First-principles data

At the HSE06 level, the (110) surface of RbClF (I4/mmm) (8.4 Å film) shows a CBM depth below vacuum of 2.3 eV. According to PBEsol, a neutral Te vacancy (next to 2 Mn and 4 Sn) in MnSn4Te5 (I4) (30-atom cell, from the pure elements) (remark: not the ground state) has a defect formation enthalpy ΔHf of 2.1 eV. At the PBEsol level, neutral P on the B site (P_B) (site 3 of 3) in Al2Ga2B3P7 (Cm) (42-atom cell) (remark: doubtful: the moment doesn't fit the electron count, so bands are partly filled on this k-mesh) shows a total magnetic moment per cell of 0.643 μB and a maximum atom-resolved spin moment of 0.056 μB. At the mBEEF level, Zr3S (I-4) shows a calculated Eg of 0.0 eV. According to HSE06, Ba2LaTaO6 (C2/m) has an average bond length from Ba to its 5 closest atoms of 2.776 Å. According to rVV10, Ag10Pd7Cu (P1) (far pair) has a density of states within about 0.4 eV of the Fermi energy of 0.403 states/eV per atom. According to r2SCAN+D3(BJ)-ATM, the (001) surface of HfGaAl (P4/nmm) (14.0 Å film) has an E_vac − EF of 4.1 eV. According to PBEsol, a substitutional Cl impurity at the S site (Cl_S) in Cu2MgSiSSe3 (Cm) (1 in 4) has a ΔE_sub of 1.2 eV. At the r2SCAN+D3(BJ)-ATM level, a neutral La vacancy (site 1 of 4) in H-type La2Si2O7 (P-1) (44-atom cell) shows a calculated largest energy gap near the Fermi level of 4.326 eV and a calculated HOMO-LUMO energy gap ΔEHL of 0.000 eV. According to r2SCAN, neutral Te on the Si site (Te_Si) in Y8Si3PTe4 (R-3m) (32-atom cell) has an average outward displacement of the defect's nearest neighbors of 0.155 Å and a largest displacement magnitude among host-lattice atoms of 0.163 Å. According to HSE06, the (001) facet of InCo4S8 (F-43m) (14.4 Å film) has a density of states within about 0.2 eV of the Fermi energy of 0.331 states/eV per atom. According to r2SCAN, Sc5Sb2P2Se (C2/m) has a density of states within about 0.4 eV of the Fermi energy of 0.257 states/eV per atom and a mixing energy relative to Sc5Sb4Se and Sc5P4Se in the I4/m structure of 51.26 meV per atom. At the HSE06 level, S substituting for N (next to 3 Hf and 3 Nb) in HfTiNbN3 (P3m1) (1 in 27) (remark: doubtful: the result may have an error that comes from the set-up or the analysis) shows a density of states within about 0.4 eV of the Fermi energy of 0.318 states/eV per atom. According to EV93, CrCsSe2 (R-3m) has a me* of 0.48 m0. According to HSEsol, the (001) facet of ZnCaP (C2/m) (12.5 Å film) (remark: doubtful: it includes the strain energy of another functional's geometry) has a surface energy σ of 0.6 J/m^2. According to r2SCAN, Na substituting for In in InN (F-43m) (1 in 16) has a total magnetic moment per cell of 2.065 μB and a maximum atom-resolved spin moment of 0.351 μB. At the HSE06 level, the (110) facet of AlGaNP (Pmc21) (15.2 Å film) shows a surface energy σ of 0.7 J/m^2. At the HSE06 level, Al2Ag2TeSe3 (Fmm2) shows a B0 of 53 GPa. At the MACE-MPA-0 (machine-learned potential) level, MoZr5 (P4/mmm) shows a V/N of 22 A^3/atom. According to MACE-MPA-0 (machine-learned potential), NiPdGe (P-62m) has a ΔHf of -0.3 eV atom⁻¹. According to SevenNet-l3i5 (machine-learned potential), CaYO2Cl (C2/m) (remark: without LO-TO splitting) has a highest phonon wavenumber at q = 0 (without LO–TO splitting) of 524 1/cm. At the LDA level, Au3V (P4/nmm) shows a density of states within about 0.2 eV of the Fermi energy of 0.737 states/eV per atom. According to HSE06, the (110) surface of Al2SiS (I-42d) (7.8 Å film) has a mean NN distance of 2.365 Å, a geometric slab thickness excluding atomic radii of 6.661 Å and a shortest interatomic distance of 2.321 Å. According to HSE06, a neutral Ni vacancy (next to 11 Ni and 1 Sb) in Ni8Sb (I4/mmm) (27-atom cell, Ni-rich) (remark: doubtful: it includes the strain energy of another functional's geometry) has a defect formation enthalpy ΔHf of 0.6 eV.